With r²SCAN, we obtain for ordered Mg0.2Zn0.8O [No. 12] (biaxially strained by -1% in the (001) plane) an energy relative to the unstrained cell of 1.826 meV/atom and a mean in-plane stress, positive in tension of -3.084 GPa.

Calculations on Pb2TiSnO6 [No. 123] (in the unit cell of Ba2TiSnO6) with r²SCAN yield a mean distance to the nearest neighbour of 2.177 Å and a mean distance from the Pb site to its 12 nearest neighbours of 2.876 Å.